Within transition-state theory on rev-vdW-DF2//r²SCAN+rVV10 (no better than guessing on published processes), the initial uptake of MoO2Cl2 after the inhibitor butanethiol (100 Pa; a layer with a one-molecule gap in each cell wherever it stays) on amorphous MoO<sub>3</sub> slab model of molybdenum native oxide with 4.1 OH/nm² compared to an amorphous HfO<sub>2</sub> slab with 6.7 OH/nm² (precursor pressure at the surface 10 Pa) (remark: this method missed its lab check on sticking probabilities; first steps on ideal surfaces, not a film's selectivity; one patch of a glass that a learned potential made; the limits are for a further step that takes 1 s or no time; this approach missed its lab check on selectivity; uptake on oxidised Mo is rough) is found to have a lower limit of log10 of the uptake rate on oxidised Mo over that on HfO2 (250 °C) of -7.1 and a upper limit of log10 of the uptake rate on oxidised Mo over that on HfO2 (250 °C) of -1.0.